## the gas-phase reaction Sn(tBu)4 → SnH(tBu)3 + Me2C=CH2
transition-state theory on r²SCAN-D4//PBE0-D3(BJ) results
remark: not checked against measurements
log10 k_uni (s⁻¹) in the high-pressure limit at 200 °C: -20.1
log10 k_uni (s⁻¹) in the high-pressure limit at 300 °C: -14.0
log10 k_uni (s⁻¹) in the high-pressure limit at 400 °C: -9.7

## gas-phase reaction SnMe3(iPr) → SnHMe3 + propene
transition-state theory on ωB97M(2)//PBE0-D3(BJ) results
remark: not checked against measurements
log10 k_uni (s⁻¹) in the high-pressure limit at 200 °C: -24.0
log10 k_uni (s⁻¹) in the high-pressure limit at 300 °C: -17.4
log10 k_uni (s⁻¹) in the high-pressure limit at 400 °C: -12.8

## gas-phase reaction Si(iPr)4 → SiH(iPr)3 + propene
transition-state theory on PBE0-D3(BJ) results
remark: not checked against measurements
log10 k_uni (s⁻¹) in the high-pressure limit at 200 °C: -25.6
log10 k_uni (s⁻¹) in the high-pressure limit at 300 °C: -18.7
log10 k_uni (s⁻¹) in the high-pressure limit at 400 °C: -13.8

## gas-phase reaction AsH2(NEt2) → AsH3 + EtN=CHMe
transition-state theory on ωB97M(2)//PBE0-D3(BJ) results
remark: not checked against measurements
log10 k_uni (s⁻¹) in the high-pressure limit at 200 °C: -23.6
log10 k_uni (s⁻¹) in the high-pressure limit at 300 °C: -17.2
log10 k_uni (s⁻¹) in the high-pressure limit at 400 °C: -12.7